DFT results

MACE-MPA-0 (machine-learned potential) predicts that ZrHf2TiO8 [P-1] has an excess enthalpy over a mechanical mixture of C2/m ZrTi3O8 and C2/m ZrHf3O8 of 16.63 meV/atom.